We ran PBEsol on LuNbO₄ in P2/c and found that its electron band mass is 2.09 m₀.
When the AlN₂Y(11-20) surface in R-3m (4.8 Å film) is calculated with HSE06, the EA is 2.44 eV.
We ran PBEsol on the beta-P₂W(010) surface (11.1 Å film) and found that its average DOS within approximately ±0.2 eV of the Fermi level is 0.382 states/eV per atom.
When v_O[0] (next to 1 Ti and 2 V) in O₄TiV in Cmmm (24-atom cell, from the pure elements) is calculated with RPBE (remark: doubtful: it includes the strain energy of another functional's geometry), the E_f is 2.99 eV.
We ran PBEsol on Mo substituting for Ta in TaNbN2 in Cmc21 (1 in 8) and found that its substitution energy is 1.36 eV.
When the AgGeZr(001) surface in I4/mmm (21.5 Å film) is calculated with PBE, the WF is 3.54 eV.
We ran PBE on N_O (site 2 of 4) in Ag₂O₇P₂Pd in C2/c (1 in 14) and found that its cell parameter along the b axis is 5.632 Å, its c-axis lattice parameter is 8.444 Å, its ⟨dNN⟩ (dopant site, 2-fold coordination) is 1.624 Å and its ΔV_atom/V_atom is -1.860 %.
We ran PBEsol on the ordered KCl₀.₆Br₀.₄(100) surface in Immm (4.5 Å film) and found that its average distance from each atom to its closest neighbor is 2.978 Å, its slab thickness d between the centres of the outermost atoms is 2.497 Å and its smallest interatomic separation is 2.935 Å.
When HfO₆SnZn₂ in Cm is calculated with PBE, the calculated energy band gap is 1.71 eV.
When CeCo2Si2 in I4/mmm is calculated with PBEsol, the average DOS within approximately ±0.4 eV of the Fermi level is 1.321 states/eV per atom.
When the ordered CdS₀.₇₅Te₀.₂₅(11-20) surface in R-3m (9.7 Å film) is calculated with PBEsol, the WF is 4.86 eV.
We ran r2SCAN on Sb_Ge in ordered Ge₀.₅Si₀.₅O₂ in C2 (1 in 6) and found that its net μ_spin per cell is 1 μB and its largest single-site spin moment (m_max) is 0.209 μB.
We ran r²SCAN+D3(BJ) on Se₂SnZn in R3m (remark: doubtful: it includes the strain energy of another functional's geometry) and found that its heat of formation is -0.49 eV per atom.
We ran PBEsol on V_Si[0] (site 3 of 3) in C₃Ge₂Si₃Sn₂ in Cm (30-atom cell) and found that its average DOS within approximately ±0.4 eV of the Fermi level is 0.151 states/eV per atom.
As measured, CdSe (phase not stated) has an ionisation energy of 6.62 eV (single crystal, (110) face, 1x1 surface). We ran r2SCAN on the zinc-blende CdSe(110) surface in F-43m (4.4 Å film) and found that its IP is 5.98 eV.
We ran PBE on Ga₈NP₇ in Fm-3m and found that its average DOS within approximately ±0.4 eV of the Fermi level is 0.431 states/eV per atom.
In experiments on the (001) surface of Au (Fm-3m), the work function is 5.47 eV (fcc, single crystal, (001) face). We ran RPBE on the Au(001) surface (10.2 Å film) and found that its WF is 4.85 eV.
We ran RPBE on Hf substituting for Ta (site 2 of 2) in Ta2Nb4C3 in Cm (1 in 6) (remark: doubtful: it includes the strain energy of another functional's geometry) and found that its substitution energy is -0.01 eV.
We ran PBE on a sheet of ScSbTe3 (remark: doubtful) and found that its IP is 4.59 eV.
When Ti3Mo3Al2C4 in P3m1 is calculated with LDA, the average DOS within approximately ±0.4 eV of the Fermi level is 0.435 states/eV per atom.
When the (11-20) surface of ScInAl2N4 in P3m1 (8.3 Å film) is calculated with r²SCAN+D3(BJ), the IP is 4.87 eV.
We ran HSE06 on the AlAsInP(11-20) surface in P3m1 (6.1 Å film) and found that its calculated lowest direct bandgap is 2.092 eV.
We ran PBE+D3(BJ) on MgO₃Zn₂ in P3m1 (remark: doubtful: it includes the strain energy of another functional's geometry) and found that its heat of formation is -1.81 eV per atom.
When PtNi3Si4 in Pm is calculated with PET-OMat-S (machine-learned potential), the heat of formation is -0.51 eV per atom.